PBEsol run on orthorhombic AlPb2NbO6 in No. 38 finished: lowest optical phonon at the zone centre (negative if imaginary) = 41.27 cm⁻¹, mean electronic relative permittivity = 6.959, long-wavelength refractive index (mean over directions) = 2.638
GFN1-xTB (tight binding) run on GaAl5P5As in P3m1, -3.6% biaxial strain in the (0001) plane finished: volume = 20.5 Å³/atom
rev-vdW-DF2 run on monoclinic Ti4SeS3Te4 in No. 8, lattice fixed to that of Hf4SeS3Te4 finished: density of states within about 0.4 eV of the Fermi level = 0.473 states/eV per atom
PBEsol run on rhombohedral MnCr2SnO6 in No. 146 finished: volume = 10.5 Å³/atom
r2SCAN run on CaAgBi in P63mc, at 6 GPa (remark: doubtful: the gap is so narrow that the bands may be crossed or inverted) finished: calculated smallest direct gap = 0.240 eV
HSE06 run on BaYMn4P4 in P4/mmm (remark: doubtful) finished: bulk modulus = 58 GPa
LDA run on tetragonal PbHgSe2 in No. 123, lattice fixed to that of PbHgTe2 finished: density of states within about 0.2 eV of the Fermi level = 0.611 states/eV per atom
r2SCAN run on monoclinic Ag2HfS2Se in No. 12, uniaxial [010] strain of -1% finished: hole mass (harmonic mean over directions) = 0.648 m_e, energy relative to the unstrained cell = 0.489 meV/atom, uniaxial stress, positive in tension = -0.668 GPa
PBEsol run on orthorhombic Ta2PtSi2 in No. 71 finished: bulk modulus = 236 GPa
MS-B86bl run on monoclinic ZrTaSn2S8 in No. 10 finished: density of states within about 0.4 eV of the Fermi level = 0.199 states/eV per atom
PET-OMat-S (machine-learned potential) run on tetragonal FeTlAl in No. 107 finished: energy of formation = 0.30 eV/atom
MACE-MPA-0 (machine-learned potential) run on IrCo4Pt2 in R3m finished: elastic constant C44 = 91.94 GPa, Poisson's ratio (Hill average) = 0.298, longitudinal speed of sound in a polycrystal = 5.180 km/s, transverse speed of sound in a polycrystal = 2.780 km/s, elastic Debye temperature = 391.1 K
rVV10 run on tetragonal ZnCoSe2 in No. 115 (remark: not the ground state) finished: bulk modulus = 26 GPa
PET-OMat-S (machine-learned potential) run on Sc2MnAuC in P4/mmm (remark: not the ground state) finished: volume = 15.5 Å³/atom
PET-OMat-S (machine-learned potential) run on cubic Mn6FeAlO2 in No. 225 finished: longitudinal speed of sound in a polycrystal = 5.071 km/s, transverse speed of sound in a polycrystal = 2.670 km/s, elastic Debye temperature = 350.8 K
SevenNet-l3i5 (machine-learned potential) run on monoclinic Al4S3Se2Te in No. 8 (remark: doubtful: it includes the strain energy of another functional's geometry) finished: energy of formation = -0.81 eV/atom
SevenNet-l3i5 (machine-learned potential) run on tetragonal Hf2VIn in No. 123 (remark: doubtful: it relaxed to a cell whose proportions differ from the given one's by over 8%) finished: energy of formation = -0.15 eV/atom
r2SCAN run on monoclinic W2Mo3 in No. 12 finished: density of states within about 0.2 eV of the Fermi level = 0.483 states/eV per atom
HSE06 run on zinc-blende CdO finished: calculated band gap = 0.99 eV; vs expt.: CdO (Fm-3m): optical gap = 2.5 eV (direct)
HSE06 run on trigonal PdCo2PtIn2 in No. 156 finished: calculated band gap = 0.00 eV
r2SCAN run on orthorhombic LiHSe in No. 26 finished: volume = 18.3 Å³/atom
PET-OMAD-S (machine-learned potential) run on Hg4Be3Se2Te5 in R3m (remark: without LO-TO splitting) finished: top optical phonon = 510 cm-1
rigid-ion Morse (force field) run on tetragonal MgZnO2 in No. 122, under biaxial strain of +0.75% in the (001) plane finished: volume = 11.9 Å³/atom
TM run on hexagonal FeCoPb in No. 194 (remark: doubtful: it includes the strain energy of another functional's geometry) finished: energy of formation = 0.46 eV/atom